DFT results

Q: What does LDA give for a neutral tin-on-magnesium antisite defect in L12 SnMg3 (tin-rich, 32 atoms/cell) (remark: doubtful)?
A: The formation enthalpy is -0.3 eV.

Q: What does GGA-PBE give for a neutral silicon vacancy (site 2 of 4) in W3TaSi8 [C2/m] (vs. pure elements, 36 atoms/cell)?
A: The formation enthalpy is 2.7 eV.

Q: What does MACE-MPA-0 (machine-learned potential) give for a neutral zirconium vacancy in rutile-type ZrO2 (oxygen-rich, 24 atoms/cell) (remark: doubtful)?
A: The formation enthalpy is 3.8 eV.

Task: estimate the LDA result for a neutral Si-on-Ge antisite in Si2GeC [P-4m2] (32-atom cell, from the pure elements).
Answer: formation enthalpy -0.2 eV

Task: estimate the SevenNet-l3i5 (machine-learned potential) result for a neutral lanthanum vacancy in Co2LaC2 [I4/mmm] (vs. pure elements, 25 atoms/cell).
Answer: formation enthalpy 1.2 eV

Task: estimate the SevenNet-0 (machine-learned potential) result for a neutral hafnium vacancy (site 2 of 2) in ordered Mg0.5Zn0.5HfO3 [R3] (vs. pure elements, 40 atoms/cell).
Answer: formation enthalpy 15.1 eV

Task: estimate the PET-OMat-S (machine-learned potential) result for a neutral native lithium interstitial in body-centered cubic Li (vs. pure elements, 54 atoms/cell).
Answer: formation enthalpy 0.7 eV

Q: What does rev-vdW-DF2 give for a neutral sulfur vacancy (site 1 of 2) in ordered MoSSe0.5Te0.5 [P3m1] (vs. pure elements, 24 atoms/cell)?
A: The formation enthalpy is 3.5 eV.